Within transition-state theory on rev-vdW-DF2, a single Ge adatom on bare θ-TaN(0001), ending in Ta (remark: the same calculation in r2SCAN+rVV10 missed its lab check on barriers) is found to have a rate per path of hopping in the easiest direction (25 °C) of 3.8e+06 s⁻¹, a rate per path of hopping in the easiest direction (100 °C) of 5.8e+07 s⁻¹, a rate per path of hopping in the easiest direction (250 °C) of 1.3e+09 s⁻¹ and a rate per path of hopping in the easiest direction (400 °C) of 7.3e+09 s⁻¹.